First-principles data

We ran PBE+D3(BJ) on MoReS2Se2 [P-6m2] (+3.6% equibiaxial strain in (0001)) and found that its density of states within about 0.2 eV of the Fermi level is 0.622 states/eV per atom, its energy relative to the unstrained cell is 22.00 meV/atom and its mean in-plane stress, positive in tension is 4.800 GPa.
We ran PBE on CdCo4O5 [Cm] and found that its density of states within about 0.2 eV of the Fermi level is 0.905 states/eV per atom, its spin polarisation near the Fermi level is -47.29 % and its largest spin moment on one atom is 2.377 μB.
When AuInSn3 [Cc] (-1.5% uniaxial strain along [001], other dimensions held) is calculated with PBE, the density of states within about 0.2 eV of the Fermi level is 0.403 states/eV per atom, the energy relative to the unstrained cell is 1.545 meV/atom and the uniaxial stress, positive in tension is -1.192 GPa.
When CSi3 [P3m1] is calculated with PW91, the density of states within about 0.2 eV of the Fermi level is 0.152 states/eV per atom.
When PtTe [R-3m] is calculated with LDA, the density of states within about 0.2 eV of the Fermi level is 0.465 states/eV per atom and the mean Fermi velocity is 8.037 10⁵ m/s.
When NiAs-type molybdenum mononitride [P6_3/mmc] ((0001) biaxial strain, ε∥ = +2%, ε⊥ = 0) is calculated with PBEsol, the density of states within about 0.2 eV of the Fermi level is 0.486 states/eV per atom, the mean Fermi velocity is 6.787 10⁵ m/s and the mean in-plane stress, positive in tension is 15.22 GPa.
When 1T-titanium diselenide (+1.6% equibiaxial strain in (0001)) is calculated with r2SCAN+rVV10, the density of states within about 0.2 eV of the Fermi level is 0.171 states/eV per atom, the mean Fermi velocity is 2.944 10⁵ m/s, the energy relative to the unstrained cell is 4.611 meV/atom and the mean in-plane stress, positive in tension is 2.075 GPa.
We ran PBEsol on CsCl-type ruthenium aluminide and found that its density of states within about 0.2 eV of the Fermi level is 0.790 states/eV per atom and its mean Fermi velocity is 5.598 10⁵ m/s.